DFT results

With r2SCAN, we obtain for (111) cleavage through a layer of substitutional W on Co sites in CoSi2 [#225] (fluorite-type structure, 2.05 W per nm² (1 per 4 primitive surface cells), charge-neutral cell, cleaved between atomic planes 1.53 Å apart, Si-terminated on both sides, W on the relaxed surface after cleavage) a workfunction (of the face with W) of 4.94 eV.
With r²SCAN+rVV10, we obtain for the (111) surface of platinum covered by one quarter of a monolayer of iodine (remark: the slab's magnetism may be an artefact; the added element's arrangement is assumed) a workfunction of 4.56 eV.